Calculated properties

We ran HSE06 ΔSCF on r2SCAN+rVV10 geometries on a surface Hf atom (bonded to 6 O, and to N of the adsorbate; 1.4 Å below the adsorbate-free surface's top heavy atom) beside intact adsorbed Sn(NMe2)4 on amorphous HfO2 with 6.7 OH per nm² (coverage 0.84 per nm²) (remark: its lab check passed, but had no case like this; one small patch, and a learned potential made the glass; its calibration, in a metal, may not carry over; at best metastable, as a reacted form is lower; a bond of the surface opens; less sure for a transition metal in a compound) and found that its Hf 4f7/2 core-level binding energy (CLBE, from the surface's pre-adsorption vacuum level, aligned to one measured peak) is 21.13 eV.